| crystal | space group | case | method | remark | result |
|---|---|---|---|---|---|
| clean a-InGaZnO4 slab | - | surface Ga atom (bonded to 3 O, and to N of the adsorbate; 1.8 Å below the adsorbate-free surface's top heavy atom) beside intact adsorbed SiMe3(NHSiMe3), at a coverage of 0.86/nm² | PBEsol ΔSCF on r2SCAN+rVV10 geometries | its lab check passed, but had no case like this; one small patch, and a learned potential made the glass; its calibration, in a metal, may not carry over; a bond of the surface opens | binding energy Eb of the gallium 2p3/2 level with respect to the vacuum level of the surface without adsorbates (calibrated to one measured line) 1122.84 eV |
| 4H-silicon carbide | - | Ag atom occupying a Si lattice site, 4H polytype, neutral defect on the hexagonal Si site with 3 unpaired electrons | HSE06 | from a small supercell, whose images affect the defect strongly | on-site IFC of Ag (softest axis) 11.5 eV/Å²; on-site force constant of Ag along the intermediate principal axis 12.0 eV/Å²; on-site IFC of Ag (stiffest axis) 12.0 eV/Å² |
| the reaction Ru(C6H6)* + O* → Ru* + cyclo[CH(O)CHCHCHCHCH]* on Ru(10-15) | - | - | rev-vdW-DF2 | the saddle is only one stage's, and another may be higher; DFT didn't follow the whole path | transition-state Ru–C bond length for the bond being broken 2.20 Å; d(C–O) at the transition state for the incipient bond 1.74 Å; absolute value of the transition-state imaginary frequency, frozen slab 410 cm^-1; q_ads(TS), net Bader charge -0.96 e; ZPE difference between transition state and initial state -0.04 eV |
| HfSi | Pnma | 0.2 at.% excess Hf | RPBE + dilute-defect thermodynamics | the same calculation in r2SCAN missed its lab check on diffusion in compounds | effective activation energy for diffusion via Hf vacancies along the b axis at 300 °C (formation + migration) 7.13 eV; effective activation energy for diffusion via Si vacancies along the b axis at 300 °C (formation + migration) 0.88 eV; Arrhenius activation energy of Db for the Hf antisite-vacancy pair at 300 °C, including defect formation and migration 1.54 eV; effective activation energy for divacancy-mediated diffusion along the b axis at 300 °C (formation + migration) 5.14 eV; effective activation energy for diffusion via Si interstitials along the b axis at 300 °C (formation + migration) 7.93 eV |
| cristobalite-like GeSe2 | I-42d | N on Se's site | DD-RSH-CAM | - | N–Ge nearest-neighbour bond length for charge -1 1.76 Å; magnitude of the N displacement from its lattice site for defect charge -1 0.50 Å |
| bare In0.5Ga0.5As(110) | - | etch step *AsH2 + *AsH → *As + AsH3(g) (AsH3 forming from AsH2 and a neighbouring AsH; once the site has reacted with 3 HF), 1.46 nm² cell | ωB97M-V//r2SCAN+rVV10 | not checked against measurements; other bonds change too; the alloy is an ordered stand-in; the initial surface may have a lower form | reaction energy with products at infinite separation, best site found 1.28 eV |
| rearranged OH-terminated amorphous SiO2 after adsorption of 0.7 HF/nm² | - | removal of one surface atom as H2O(g), 1.45 nm² surface cell | rev-vdW-DF2//r2SCAN+rVV10 | not checked against measurements; a rebuilt layer, which a real surface needn't reach; an upper bound; one patch of a glass that a learned potential made | lowest removal energy found among the sites, with any ligands supplied by the surface 0.95 eV |
| boron nitride (BN) | F-43m | N vacancy, charge +2, spin 1/2, about Td symmetry, nucleus: B with 3 N at 1.49 Å, with the most spin, mean of 4 alike | DD-PBE0 on HSE06 geometries | - | a_iso(¹¹B) 11.8 MHz; A_dip(¹¹B) (A∥ = A_iso + 2A_dip) 9.72 MHz; ¹¹B quadrupolar coupling constant CQ 3.64 MHz; spin-up minus spin-down electron count in the atom's Voronoi cell 0.175 electrons |
| gas-phase reaction Hf(NMe2)4 → HfH(NMe2)3 + MeN=CH2 | - | - | ωB97M(2)//PBE0-D3(BJ) | not checked against measurements; the saddle lies below the separated products | Δ‡H at 298 K (one step) 173.3 kJ mol⁻¹ |
| gaseous InCl2(OH) | - | name: dichloro(hydroxo)indium | ωB97M-V//ωB97X-D3(BJ) | - | energy of the optimised cation relative to the vertically ionised molecule -1.01 eV; E(anion, optimized) − E(anion, neutral geometry) -1.24 eV |
| intermediate in the gas-phase ligand metathesis NbBr5 + Al(CH3)2Cl → NbBr4Cl + Al(CH3)2Br | - | singlet state, old and new bonds both present | ωB97X-D3(BJ) | - | entropy with respect to the infinitely separated reactants (298 K, 1 bar) -184.4 J/(mol K); Hirshfeld group charge Q of the atoms originating from the first reactant 0.09 e |
| OH/Si(111) at 1 ML coverage (one OH on every topmost Si) | - | etch step (*Si)3Si(OH) + HBr(g) → (*Si)3SiBr + H2O(g) (HBr replacing OH), 1.15 nm² surface cell | HSE06-D3(BJ)//r2SCAN+rVV10 with a ωB97M-V cluster correction | not checked against measurements | ΔE (separated reactants → separated products) -0.34 eV; ΔE_rxn from isolated reactants to adsorbed products (before desorption) -0.51 eV; desorption energy of the gas-phase product 0.16 eV |
| substrate-free Hf0.5Zr0.5O2 film 6 cation layers thick, cut parallel to the (100) plane of the non-polar Pbcn crystal | - | indexed with a = 4.9 Å, b = 5.7 Å, c = 5.2 Å, alternating Hf/Zr layers, coverage of 1 H2O per 30 Å² surface cell on each side | r2SCAN on r2SCAN+rVV10 geometries | not checked against measurements; sensitive to the arrangement of H | absolute difference in E_vac between the top and bottom surfaces 0.02 eV |
| wet-etch step in which H2SO4 in water breaks the Ti-O bond of the TiO2 cluster model Ti(OH)3-OTi(OH)3 | - | 3 extra explicit H2O, [preassociated etchant] = 1 M, via initial coordination of the entering group to the metal | r2SCAN-D4/SMD//B3LYP-D4 | this method missed its lab check; a lower path may exist; the metal has fewer neighbors than in many solids, so may react far more easily than its film; the metal may hold too few waters; ωB97M-V's barriers on metals are below measured ones; forms with a further bridge, which can be much lower, were left out | Gibbs free energy barrier at 25 °C (largest rise from the reactants or any preceding minimum) 41.7 kJ mol⁻¹; log10 of the reaction rate per bond in 1/s from the Eyring equation at 25 °C with the preassociated etchant complex at 1 M 5.5 |
| GaCl2⁺ → GaCl⁺ + Cl (gas phase) | - | - | ωB97M-V//ωB97X-D3(BJ) | not checked against measurements | E_diss at 0 K 3.77 eV |
| gas-phase electron–RuO2Cl2 collision process yielding the RuOCl2⁺ fragment ion, a neutral O atom and 2 free electrons | - | - | ωB97M-V//ωB97X-D3(BJ) | not checked against measurements | thermochemical threshold Eth(0 K) 13.37 eV |
| aqueous cleavage of the Si-N bond of Si(NH2)2-NH in the ring Si(NH2)2NH(SiH2NH)2 (a cluster model of silicon nitride) by F⁻ | - | extra explicit waters: 3, etchant: 1 M, mechanism: associative | r2SCAN-D4/SMD//B3LYP-D4 | this method missed its lab check | Gibbs free energy of the reactant complex relative to the separated reactants at 25 °C 20.4 kJ mol⁻¹; relative free energy ΔG of the adduct IM1 at 25 °C (separated reactants taken as zero) 43.7 kJ mol⁻¹; relative free energy of the second transition structure (H transfer) at 25 °C, with the sum of the isolated reactants set to zero 61.1 kJ mol⁻¹; relative free energy at 25 °C of the adduct formed as the second intermediate, with the sum of the isolated reactants set to zero 61.8 kJ mol⁻¹; ΔG(separated reactants → adduct IM3) at 25 °C 61.7 kJ mol⁻¹; ΔG(TS3, Si–N cleavage) vs. separated reactants at 25 °C 69.7 kJ mol⁻¹ |
| hybrid organosilica glass (SiCOH) with CH2 substituted for one in four bridging oxygens (simulation cell Si32C16O48H32) | - | reaction Si-O + HF → Si-F + H-O of one molecule with one Si-O bond, one site picked for a low-lying TS, d(Si–O) = 1.63 Å, ∠Si–O–Si = 138°, attacked Si bound to 3 O + 1 C, leaving O to 2 Si | transition-state theory on r2SCAN+rVV10 | not checked against measurements; the glass is a bond-switching model; the highest of 2 saddles; no tunnelling or back reaction | base-10 logarithm of the ZPE-inclusive rate prefactor in s⁻¹ at 25 °C 12.8; log10 of the reaction rate constant k in s⁻¹ at 400 °C, starting from the molecular precursor state beside the bond 5.6; log10 of the number of reactions per bond per second at 400 °C when equilibrated with the gas at 1 bar 2.6; base-10 logarithm of the ZPE-inclusive rate prefactor in s⁻¹ at 400 °C 12.1; log10 of the reaction rate constant k in s⁻¹ at 900 °C, starting from the molecular precursor state beside the bond 8.1; log10 of the number of reactions per bond per second at 900 °C when equilibrated with the gas at 1 bar 3.8 |
| amorphous In-Zn mixed oxide with a molar In-to-Zn ratio of 1:1 | - | O atom (bonded to 3 In and 1 Zn; 3.15 Å from the defect) at an O vacancy (charge +2; the missing O was bonded to 4 In; nearest metals In at 2.3 Å, In at 2.3 Å, In at 2.3 Å, In at 2.5 Å and In at 3.3 Å) | r2SCAN | such values missed their lab check; a learned potential made the glass; the structure isn't a minimum in HSE06; includes a lasting rearrangement of the glass | ¹⁷O quadrupole coupling constant (C_Q) -1.44 MHz; electric field gradient asymmetry parameter 0.68 |
| fluorinated β-Ga2O3(010), with 11.6 F per nm² | - | reaction Ga(NMe2)* + F* + HNMe2(g) → Ga(NMe2)2* + HF(g) at a top Ga atom (originally bonded to 3 F and 2 O), 1.37 nm² cell | rev-vdW-DF2//r2SCAN+rVV10 | not checked against measurements; a state may be metastable; the surface is metastable, as it has a lower form | reaction energy of the ligand's uptake 0.39 eV |
| the gas-phase dissociative electron attachment e⁻ + GeCl3(OiPr) → GeCl3⁻ + OiPr | - | - | ωB97M-V//ωB97X-D3(BJ) | not checked against measurements | thermochemical threshold Eth(0 K) -0.19 eV |
| platinum silicide (PtSi) | Pnma | migration of a lattice Si atom into a neighboring V_Si site, jump vector (-0.5, 0, 0.33) in fractional coordinates, jump length 3.41 Å | RPBE + a wind-force scattering model | the same calculation in r2SCAN missed its lab check; the crystal distorts easily, so it may depend on the cell; its sign is often wrong in transition metals | electron-wind coefficient K = Z*_wind ρ for current along the jump (negative for a push along the electron flow) -41 μΩ cm |
| gaseous CoH(CO)2 | - | - | r2SCAN-D4//ωB97X-D3(BJ) | the singlet is spin-contaminated, so the true gap may be twice this | spin-state splitting (singlet minus triplet) 19.5 kJ mol⁻¹ |
| solid Hf(C5Me5)(C7H15N2)(Me)2 (C7H15N2 has SMILES CCN=C[N-]C(C)(C)C) | - | molecular crystal, space group P21/c, 4 formula units per primitive cell, hypothetical packing copied from the Zr analogue, an ordered model of a disordered crystal | rev-vdW-DF2 | - | density 1.615 g/cc; unique-axis cell parameter 11.568 Å |
| V_OH defect (one H inside an O vacancy) in a-In-Ga-Zn-O with In:Ga:Zn = 10:1:1 | - | average of 3 sites, each surrounded by 2 In + 1 Ga | HSE06 | a learned potential made the glass; not checked against measurements; in r2SCAN it would probably ionise first at some sites | easiest single-hop barrier for conversion of metal-bound hydrogen to hydroxyl, charge state +1 1.07 eV |
| Ruddlesden-Popper Sr5Ti4O13 | - | (001) film clamped to the lattice of SrRuO3, space group C2/c, the ideal Ruddlesden-Popper cell's axes a ≤ b, single domain at 0 K and fixed strain | LDA | the same calculation in r2SCAN+rVV10 missed its lab check; functionals disagree on whether it's polar | effective out-of-plane k value over ±1 MV/cm 42.5; induced polarization along the film normal at E = 1 MV/cm 3.67 μC/cm2; stored energy density at an out-of-plane field of 1 MV/cm 1.84 J/cm³ |
| gas-phase oxidative addition of NH3 to Pt(CH3)2(CO) to form PtH(CH3)2(NH2)(CO) | - | - | CCSD(T)//ωB97X-D3(BJ) | the same calculation in ωB97M-V missed its lab check on transition metals' reaction enthalpies; a species has a lower, rearranged form | ΔrH(298 K) 33.4 kJ mol⁻¹ |
| bare TiN(100) | - | surface Ti atom (bonded to 5 N, and to Br of the adsorbate; level with the adsorbate-free surface's top heavy atom) beside reacted HBr (split into Br (on Ti) and H (on Ti)), coverage 0.86 per nm² | PBEsol ΔSCF on r2SCAN+rVV10 geometries | its lab check passed, but had no case like this; its calibration, in a metal, may not carry over; other products may be lower | binding energy Eb of the titanium 2p3/2 level with respect to the Fermi energy after calibration to one experimental line 455.13 eV |
| amorphous HfO2 with 6.7 OH/nm² | - | (cyclopentadienyl)tris(dimethylamido)hafnium adsorbed on a full inhibitor layer of butylphosphonic acid (bound by BuPO3H2 + OH* → PC4H10O3* + H2O; 3.3 per nm²), 1.19 nm² supercell | transition-state theory on optB88-vdW//r2SCAN+rVV10 | not checked against measurements; one patch of a glass that a learned potential made; with estimated vibrations | Arrhenius activation energy for molecular desorption (250 °C) 1.03 eV; log10 of the rate coefficient for molecular desorption in s⁻¹ at 150 °C 6.9; log10 of the rate coefficient for molecular desorption in s⁻¹ at 250 °C 9.2; log10 of the rate coefficient for molecular desorption in s⁻¹ at 350 °C 10.8 |
| zircon-type hafnium orthosilicate | - | H interstitial neighboring a B atom occupying a Si lattice site, charge 0, C1 symmetry, local vibrational mode: the 4th highest of 4, shared by the defect's B and H, in a phonon gap | r2SCAN | its lab check passed, but had no case like this | harmonic frequency 724 cm^-1; harmonic local-mode frequency with boron-10 substituted for the defect's boron-11 atom 739 cm^-1 |
| amorphous In-Ga mixed oxide with a molar In-to-Ga ratio of 3:1 | - | In atom (bonded to 6 O; 3.76 Å from the defect) at an O vacancy holding two H (charge +2; as one H on metal and a hydroxyl; the missing O was bonded to 3 In; nearest metals In at 1.8 Å, In at 2.2 Å, In at 2.3 Å, In at 3.7 Å and In at 3.7 Å) | LAK on r2SCAN geometries | such values missed their lab check, which had only other elements; a learned potential made the glass | C_Q (e²qQ/h) of ¹¹⁵In 187 MHz |
| copper interstitial in amorphous Y2O3 | - | mean over the most stable site of each cell | DD-PBE0 on r2SCAN geometries | not checked against measurements; a learned potential made the glass; charge or spin leaves the guest in some cells | charge-state transition level (1+/1-) referenced to the VBM 4.58 eV |